zinc-blende Si₀.₅Ge₀.₅, H interstitial (Hᵢ), atomically ordered alloy, net magnetization 0 μB/cell (q = +1), 1 μB/cell (q = 0), metastable structure at q = 0 by HISS (remark: one charge is never the lowest (negative U); such values missed their lab check) => FWHM at 0 K of the luminescence from electron capture by a centre of charge +1 0.08 eV, spectral width of the emission at T = 0 K (h⁺ capture, initial q = 0) 0.13 eV
amorphous 1:3:6 indium-gallium-zinc oxide, In atom (bonded to 5 O; 3.81 Å from the defect) at an O vacancy holding one H (charge -1; as H on metal; the missing O was bonded to 1 Ga and 3 Zn; nearest metals Zn at 1.4 Å, Zn at 1.4 Å, Zn at 1.6 Å, Zn at 3.4 Å and Zn at 3.4 Å) by LAK on r2SCAN geometries (remark: such values missed their lab check, which had only other elements; a learned potential made the glass; metals trap two of the electrons, and in HSE06 such forms are almost never as stable as charge +1) => C_Q (e²qQ/h) of ¹¹⁵In 214 MHz
m-ZrO₂ (100) slab in vacuum (P21/c, 6 cation layers), double-sided H₂O adsorption, 3 per side per 28 Å² cell by one-shot HSE06 on r2SCAN+rVV10 orbitals and geometries (remark: not checked against measurements) => energy measured from the monoclinic (P21/c) bulk and a reservoir of free H₂O at 0 K -69.5 meV per cation
BaTl4 (C2/m), r2SCAN structure, axes b < c < a by LAK => vF (Fermi-surface average) 5.87 ×10⁵ m/s
otherwise Cl-covered Si(001) with a (2×1) reconstruction, reaction B2H6(g) → BH3* + BH3(g) (dissociative adsorption) at the two atoms of one dimer (bare Si and bare Si), cell cross-section 2.36 nm² parallel to the surface by r2SCAN+rVV10 (remark: the saddle covers only part of the step) => zero-point energy correction to the activation energy from the adsorbed state -0.06 eV, ΔZPE of the transition state relative to the separated reactants -0.03 eV
reaction cyclo[CH(SiI3)CHCHCHCH]* → cyclo[CH(SiI2)CHCHCHCH]* + I* on Si-terminated TiSi(210) (axes b < c < a) by r2SCAN+rVV10//rev-vdW-DF2 (remark: not checked against measurements) => surface reaction energy ΔE, each adsorbate in its own cell -1.30 eV
an extra Rh atom in fluorosilicate glass (SiOF) with 7% F, charge -1, Fermi level at mid-gap, mean over cells' lowest sites by r2SCAN+rVV10 on r2SCAN geometries (remark: not checked against measurements; the glass is a bond-switching model) => solution energy with respect to elemental bulk Rh 5.70 eV, E_sol (ref. free Rh atom) -0.09 eV
gaseous RhCp(SMe2)⁺, doublet, cation of: (cyclopentadienyl)(dimethyl sulfide)rhodium by ωB97X-D3(BJ) => zero-point vibrational energy (ZPVE) 4.436 eV